- Ge2Sb4S3Te5 (space group Cm), neutral S-on-Sb antisite (next to 3 S and 3 Te), 42-atom cell, from the pure elements: SCAN+rVV10 (remark: doubtful: it includes the strain energy of another functional's geometry) formation energy 1.3 eV
- Zr2Ta2MoC5 (space group C2/m, No. 12), neutral C-site vacancy (VC) (next to 3 Mo and 3 Zr), 30-atom supercell, elemental reference states: SevenNet-0 (machine-learned potential) formation energy 0.0 eV
- Ge5Si2C (space group Pm, No. 6), neutral Ge-on-C antisite (GeC), 32-atom supercell, elemental reference states: LDA (remark: doubtful: it includes the strain energy of another functional's geometry) formation energy -3.0 eV
- YTe2 (space group P4/nmm, No. 129), neutral Te-site vacancy (VTe) (5-fold site), Y-rich limit, 24-atom supercell: PBEsol formation energy 1.5 eV
- PdSnSe3 (space group C2/m, No. 12), neutral Sn-site vacancy (VSn), 30-atom supercell, elemental reference states: PET-OMat-S (machine-learned potential) (remark: doubtful: it includes the strain energy of another functional's geometry) formation energy 2.3 eV
- Ge7S2SeTe4 (space group Cm, No. 8), neutral S-site vacancy (VS) (site 1 of 2), 42-atom supercell, elemental reference states: BEEF-vdW (remark: doubtful: it includes the strain energy of another functional's geometry) formation energy 1.8 eV
- Sn3Ge4 (space group P-1, No. 2), neutral Sn-site vacancy (VSn) (site 3 of 3), Ge-rich limit, 28-atom supercell: r²SCAN+SOC (remark: doubtful: it includes the strain energy of another functional's geometry) formation energy 2.4 eV
- Ge7S2Te5 (space group Cm, No. 8), neutral Ge-site vacancy (VGe) (site 1 of 7), 56-atom supercell, elemental reference states: rev-vdW-DF2 (remark: doubtful: it includes the strain energy of another functional's geometry) formation energy 0.7 eV
- Pt5PdGe2Si (space group Cm, No. 8), neutral Pt-on-Ge antisite (PtGe), 27-atom supercell, elemental reference states: PBEsol formation energy 2.1 eV
- Mn2FePd3Ni6 (space group Amm2), neutral Mn-on-Pd antisite (next to 2 Fe, 2 Mn, 6 Ni and 2 Pd), 24-atom cell, from the pure elements: HSE06 (remark: doubtful: it includes the strain energy of another functional's geometry) formation energy 0.5 eV
- Mg5Pt2 (space group P-1, No. 2), neutral Mg-site vacancy (VMg) (next to 4 Mg and 4 Pt), Pt-rich limit, 28-atom supercell: HSE06 (remark: doubtful: it includes the strain energy of another functional's geometry) formation energy 0.8 eV
- Al3PO7 (space group R3m), neutral O vacancy (4-fold site), 33-atom cell, from the pure elements: PBEsol (remark: doubtful: two programs disagree under PBEsol) formation energy 5.4 eV